First-principles data

According to r2SCAN+rVV10 shifted to the HSE06 gap, CsRb3Au2P2 (Pm) has a real part of the refractive index at 589 nm with the electric field 31° off the a axis of 2.49, a refractive index at 49° from [001] at a wavelength of 589 nm of 3.38 and a refractive index along the b axis at 589 nm of 3.47.

At the DFT (r2SCAN) level, BaPdGaGe2 (I-4m2) shows a NN Ga–Ge separation of 2.61 angstrom, a NN Pd–Ge separation of 2.61 angstrom and a NN Ba–Ge separation of 3.43 angstrom.

At the DFT (r2SCAN) level, SrMnCoAs2 (I-4m2) shows an EFG V_zz (Sr) of 2.69 ×10²¹ V/m², a strontium electric field gradient (EFG) asymmetry parameter of 0.60, a modulus of the strontium nuclear quadrupole coupling e²Qq/h of 19.8 MHz, a highest nuclear quadrupole resonance frequency of strontium of 3.21 MHz, an EFG V_zz (Mn) of 2.34 ×10²¹ V/m² and a manganese electric field gradient (EFG) asymmetry parameter of 0.14.

At the r2SCAN+U shifted to the HSE06 gap level, CaInVF6 (P312) shows a threshold energy for direct absorption of 1 per micrometer of 4.25 eV, a calculated E_onset − E_g of 1.01 eV, a threshold energy for direct absorption of 10 per micrometer of 6.11 eV, a direct absorption coefficient at 589 nm of 0.00 per μm and an ideal solar cell efficiency η (thickness L = 0.5 μm, direct absorption) of 0.8 %.

At the r2SCAN+rVV10 level, TlSrHoCl6 (P-31c) shows a splitting of the top two valence bands of 0.35 eV.

According to r2SCAN+rVV10, HgSnI2 (R3m) has a calculated direct band gap of 1.66 eV and a calculated band gap including spin-orbit coupling of 1.50 eV.

At the DFT (r2SCAN) level, Sc6SiAs2S3 (C2/m) (remark: metallic, and in good metals electrons carry most of the heat) shows a ratio of bulk modulus to shear modulus of 1.45, a longitudinal sound velocity v_L of 6.75 km s⁻¹, a transverse elastic wave velocity v_t of 4.05 km s⁻¹, a Debye sound velocity v_D of 4.48 km s⁻¹, a Debye temperature T_D of 498 K and a glass limit of κ_lat of 1.2 W m-1 K-1.

According to r2SCAN+rVV10, La6P2Te3S (C2/m) has a spectral width of the indefinite-permittivity range of 0.25 eV and a mean ε2 over 800–2500 nm (interband only, no Drude term) of 13.

At the r2SCAN+rVV10 shifted to the HSE06 gap level, Rb3BS3 (P21/c) shows a refractive index at 48° from [001] at a wavelength of 589 nm of 1.87, a refractive index along the b axis at 589 nm of 1.88 and a real part of the refractive index at 589 nm with the electric field 35° off the a axis of 1.97.

At the DFT (r2SCAN) level, Sr2Pt4InSn3 (P-4m2) shows an unscreened free-carrier plasma energy ħω_p of 4.57 eV, a lowest of the three principal unscreened plasma energies of 3.36 eV, a first (lowest) plasmon energy of 12.13 eV, a localized surface plasmon resonance quality factor −ε_1/ε_2 at 633 nm of 0.36, a solar absorptance α_s (opaque) of 35 % and a daylight transmittance of a 10 nm film of 33 %.

At the DFT (r2SCAN) level, LaAu8Zn4 (I4/mmm) shows an unscreened free-carrier plasma energy ħω_p of 5.51 eV, a lowest of the three principal unscreened plasma energies of 5.34 eV, a localized surface plasmon resonance quality factor −ε_1/ε_2 at 633 nm of 1.3, a solar absorptance α_s (opaque) of 27 %, a daylight transmittance of a 10 nm film of 31 % and a spectral width of the indefinite-permittivity range of 0.00 eV.

At the hybrid DFT (HSE06) level, NaUO2F2 (P21/c) shows a calculated direct band gap of 3.93 eV.